DFT results

## the gas-phase dissociative electron attachment e⁻ + GaMe(SH) → GaMe + SH⁻
PBE0-D3(BJ)//ωB97X-D3(BJ) results
remark: not checked against measurements
thermochemical threshold at 0 K: -0.05 eV

## amorphous InGaZnO_x (In/Ga/Zn molar ratio 10/1/1), O atom (bonded to 2 In and 1 Ga at 1.79 to 2.17 Å), defect-free, melt-quenched sample 2
LAK on r2SCAN geometries results
remark: such values missed their lab check; a learned potential made the glass
¹⁷O quadrupole coupling constant (C_Q): 5.01 MHz

## one Hf atom on free-standing single-layer h-BN with a one-ring hole of six atoms, mono-H-terminated at its 6 rim atoms
HSE06+rVV10 on r2SCAN+rVV10 geometries results
remark: not checked against measurements; a trap on the path costs more to leave; assumes that the spin changes freely
out-of-plane migration barrier through the layer from the landing site: 0.44 eV

## reaction Ta(NH2)Cp(CO)* → TaCp(CO)* + NH2* on N-terminated ε-TaN(10-11)
harmonic transition-state theory on optB88-vdW//rev-vdW-DF2 results
remark: the same calculation in rev-vdW-DF2 missed its lab check on barriers
log10 k$_{fwd}$ (s⁻¹) at 200 °C: 5.8
log10 k$_{fwd}$ (s⁻¹) at 300 °C: 7.1
log10 k$_{fwd}$ (s⁻¹) at 400 °C: 8.1
log₁₀(k_−1/s⁻¹), reverse step, per site with θ = 1 for each reacting adsorbate, T = 300 °C: 0.9